formula & space group & case & method & result \\
\hline
AuCu3-type PuAl3 & - & +4.5% biaxial (001) strain at constant perpendicular cell length & rVV10 & density of states within about 0.4 eV of the Fermi level 1.239 states/eV per atom; energy relative to the unstrained cell 41.90 meV/atom; mean in-plane stress, positive in tension 6.764 GPa \\
Au7Ag2In2 & C2/m & +0.5% uniaxial strain along [001] & WC & density of states within about 0.4 eV of the Fermi level 0.292 states/eV per atom \\